Simulation summary

| compound | space group | system | theory | remark | result |
|---|---|---|---|---|---|
| hexagonal RbScTe2 (11-20) surface | P63/mmc, No. 194 | 4.3 Å thin film | r2SCAN+D3(BJ) | - | ionization potential 5.01 eV |
| monoclinic MgCdHgTe3 (010) surface | Cm, No. 8 | 6.9 Å thin film | r²SCAN | - | electron affinity 3.61 eV |
| monoclinic Ru5Rh7 | P2/m, No. 10 | - | WC | - | density of states within about 0.4 eV of the Fermi level 1.077 states/eV per atom |
| L12 YPd3 (111) surface | Pm-3m, No. 221 | 7.0 Å thin film | MEAM (force field) | - | surface energy 2.46 J/m² |
| trigonal In2SeS | P-3m1, No. 164 | neutral indium vacancy (V(In)) (next to 1 In and 3 Se), 32-atom supercell, referenced to the pure elements | rev-vdW-DF2 | doubtful: the cell isn't fully relaxed | defect formation energy 2.69 eV |
| rhombohedral BiAlO3 | R3c, No. 161 | tellurium atom occupying an aluminum lattice site (Te(Al)), 1/8 substitution | GGA-PBEsol | - | substitution energy 8.81 eV |
| rhombohedral Ga4Al2N3As3 | R3, No. 146 | - | SevenNet-l3i5 (machine-learned potential) | - | bulk modulus 55 GPa |
| hexagonal SrPt2Ge | P63/mmc, No. 194 | - | GGA-PBEsol | - | volume 21.4 Å³ per atom |